Calculated properties

SnC$_{3}$O$_{8}$ (C2), Ge on the C site ($\mathrm{Ge_{C}}$) (site 2 of 2), 1 out of 6 | DFT (PBEsol) (remark: doubtful) | substitution energy E$_{sub}$: -2.49 eV
C11b niobium disilicide, Ge on the Si site ($\mathrm{Ge_{Si}}$), 1 out of 18 | MACE-MPA-0 (machine-learned potential) | substitution energy E$_{sub}$: 0.31 eV
NaAlSi (P4/nmm), Ge substituting for Al, 1 in 8 | DFT (PBE) (remark: doubtful: it includes the strain energy of another functional's geometry) | substitution energy E$_{sub}$: 0.65 eV
PtI2 (P-1), Bi substituting for Pt, 1 in 12 | DFT (PBE) (remark: doubtful: it includes the strain energy of another functional's geometry) | substitution energy E$_{sub}$: -0.35 eV
cubic rhenium(VI) oxide (Pm$\bar{3}$m), Ta on the Re site ($\mathrm{Ta_{Re}}$), 1 out of 8 | DFT (PBE) (remark: doubtful) | substitution energy E$_{sub}$: -3.75 eV
cadmium dibromide, In on the Cd site ($\mathrm{In_{Cd}}$) in a sheet, 1 out of 12 | PET-OMat-S (machine-learned potential) | substitution energy E$_{sub}$: 0.72 eV
discandium trisulfide (C2/m), Se on the S site ($\mathrm{Se_{S}}$) (site 1 of 2), 1 out of 18 | DFT (PBEsol) | substitution energy E$_{sub}$: 0.45 eV
CdAl$_{2}$HfO$_{6}$ (P$\bar{3}$m1), Zn on the Cd site ($\mathrm{Zn_{Cd}}$), 1 out of 4 | DFT (PBE) | substitution energy E$_{sub}$: -0.35 eV
ThGeTe (I4/mmm), Cl on the Te site ($\mathrm{Cl_{Te}}$), 1 out of 10 | r²SCAN+SOC (remark: doubtful: it includes the strain energy of another functional's geometry) | substitution energy E$_{sub}$: -0.90 eV
CuPt-ordered InAlP2 (R3m), Mg substituting for In, 1 in 7 | AM05 (remark: doubtful: it includes the strain energy of another functional's geometry) | substitution energy E$_{sub}$: 0.35 eV
GeSiO$_{4}$ (Cmmm), N on the O site ($\mathrm{N_{O}}$) (next to 2 Ge and 1 Si), 1 out of 16 | r2SCAN meta-GGA | substitution energy E$_{sub}$: 4.47 eV
IrWO$_{5}$ (Amm2), Ta on the W site ($\mathrm{Ta_{W}}$), 1 out of 4 | r2SCAN meta-GGA | substitution energy E$_{sub}$: -2.63 eV
zirconium(III) nitride (P6$_{3}$/mmc), C on the N site ($\mathrm{C_{N}}$), +0.8% biaxial strain in the (0001) plane, 1/18 doping | PET-MAD-S 1.6 (machine-learned potential) | substitution energy E$_{sub}$: 2.01 eV
Ge$_{3}$Si$_{3}$N$_{8}$ (R3), Se on the N site ($\mathrm{Se_{N}}$) (next to 3 Si), 1 out of 16 | r2SCAN meta-GGA (remark: doubtful: it includes the strain energy of another functional's geometry) | substitution energy E$_{sub}$: 4.97 eV
chalcopyrite GaAlP$_{2}$, Si on the Al site ($\mathrm{Si_{Al}}$), 1 out of 8 | r2SCAN meta-GGA (remark: doubtful: it includes the strain energy of another functional's geometry) | substitution energy E$_{sub}$: 2.02 eV
InAlS$_{3}$ (R3c), Cd on the In site ($\mathrm{Cd_{In}}$), 1 out of 6 | DFT (PBE) | substitution energy E$_{sub}$: 1.26 eV
GeSi$_{2}$ (P3m1), As on the Si site ($\mathrm{As_{Si}}$) (site 1 of 8), 1 out of 32 | PET-MAD-S 1.6 (machine-learned potential) | substitution energy E$_{sub}$: 0.30 eV
W3MoTe8 (Pmm2), Br substituting for Te (site 3 of 4), 1 in 16 | PBE+D3(BJ) | substitution energy E$_{sub}$: 0.25 eV
Ga6AsSb5 (Cm), Al substituting for Ga (site 6 of 6), 1 in 18 | DFT (PBEsol) | substitution energy E$_{sub}$: 0.01 eV
TaMoS$_{2}$Se$_{2}$ (P3m1), As on the S site ($\mathrm{As_{S}}$) (next to 3 Mo), -1.5% biaxial strain in the (0001) plane, 1/8 doping | DFT (PBE) (remark: doubtful: it includes the strain energy of another functional's geometry) | substitution energy E$_{sub}$: 1.89 eV
Ge$_{5}$Si$_{9}$ (R3m), As on the Ge site ($\mathrm{As_{Ge}}$) (site 4 of 5), 1 out of 15 | PET-OMat-S (machine-learned potential) | substitution energy E$_{sub}$: 0.24 eV
Ga$_{4}$Al$_{3}$BN$_{4}$As$_{4}$ (P3m1), Se on the As site ($\mathrm{Se_{As}}$) (next to 3 Al and 1 Ga), 1 out of 8 | MACE-MPA-0 (machine-learned potential) | substitution energy E$_{sub}$: -0.37 eV
Hg$_{3}$SeTe$_{2}$ (P3m1), Bi on the Se site ($\mathrm{Bi_{Se}}$), 1 out of 4 | rev-vdW-DF2 (remark: doubtful: it includes the strain energy of another functional's geometry) | substitution energy E$_{sub}$: 1.15 eV
Cd$_{3}$TeS$_{2}$ (Cm), I on the Te site ($\mathrm{I_{Te}}$), 1 out of 6 | DFT-LDA | substitution energy E$_{sub}$: 0.28 eV